Computed values

| compound | symmetry | case | functional | remark | result |
|---|---|---|---|---|---|
| RhNiZn2 | Fm-3m | - | DFT-r2SCAN | - | D(E) averaged from about 0.4 eV below to about 0.4 eV above EF 0.365 states/eV per atom |
| Sc8SiAs3Te4 | R-3m | neutral Si on the Te site (Si_Te) (site 2 of 2), supercell size: 32 atoms | rVV10 | - | D(E) averaged from about 0.4 eV below to about 0.4 eV above EF 0.356 states/eV per atom |
| Cu3SbS4 | Pmn21 | Zn substituting for Cu (site 1 of 2), 1 in 12 | optPBE-vdW | - | D(E) averaged from about 0.4 eV below to about 0.4 eV above EF 0.350 states/eV per atom |
| UV2O6 | P-31m | - | DFT-r2SCAN | doubtful | D(E) averaged from about 0.4 eV below to about 0.4 eV above EF 0.423 states/eV per atom; electron spin polarization in an energy window around EF 99.98 % |
| Mg2Au3Ag3 | Immm | - | DFT (LDA) | - | D(E) averaged from about 0.4 eV below to about 0.4 eV above EF 0.281 states/eV per atom |
| Mg6VFeO8 | P4/mmm | - | BLYP | - | D(E) averaged from about 0.4 eV below to about 0.4 eV above EF 0.306 states/eV per atom; electron spin polarization in an energy window around EF -14.27 %; maximum spin magnetic moment on a single atom 3.331 Bohr magnetons |
| TaBSe | R-3m | neutral Ta interstitial, 24-atom cell | optB86b-vdW | - | D(E) averaged from about 0.4 eV below to about 0.4 eV above EF 0.419 states/eV per atom |
| Suzuki-type Li6FeCl8 | - | - | PBEsol+U+SOC | doubtful: the average over energy may be far from the value at the Fermi level itself, and can even change the other way | D(E) averaged from about 0.4 eV below to about 0.4 eV above EF 0.187 states/eV per atom |
| Ti3AuN2 | P63/mmc | neutral Au monovacancy (V_Au), supercell size: 48 atoms | DFT-HSE06 | - | D(E) averaged from about 0.4 eV below to about 0.4 eV above EF 0.416 states/eV per atom |
| PtNi3Si2 | P4mm | neutral Ni monovacancy (V_Ni) (13-fold site), supercell size: 24 atoms | MS2 | - | D(E) averaged from about 0.4 eV below to about 0.4 eV above EF 0.272 states/eV per atom |
| Pd9Al2Bi | P4/mmm | neutral Pd vacancy (site 1 of 4), 48-atom cell | vdW-DF3-opt1 | - | D(E) averaged from about 0.4 eV below to about 0.4 eV above EF 0.586 states/eV per atom |
| YSnSe2O | P4/nmm | neutral Se monovacancy (V_Se) (4-fold site), supercell size: 30 atoms | r2SCAN+D3(BJ) | - | D(E) averaged from about 0.4 eV below to about 0.4 eV above EF 0.145 states/eV per atom |
| WNiAl2 | Fm-3m | Zn substituting for Ni, 1 in 8 | DFT-PBEsol | - | D(E) averaged from about 0.4 eV below to about 0.4 eV above EF 0.765 states/eV per atom |
| ScNi2Zn | P4/mmm | - | DFT-r2SCAN | - | D(E) averaged from about 0.4 eV below to about 0.4 eV above EF 0.416 states/eV per atom |
| Zr2CuTe4 | Fd-3m | neutral Zr-on-Cu antisite, 28-atom cell | DFT-r2SCAN | - | D(E) averaged from about 0.4 eV below to about 0.4 eV above EF 0.644 states/eV per atom |
| Mg3ZrAu2 | Pmc21 | neutral Zr-on-Mg antisite (next to 5 Au, 4 Mg and 4 Zr), 24-atom cell | DFT-HSE06 | - | D(E) averaged from about 0.4 eV below to about 0.4 eV above EF 0.458 states/eV per atom |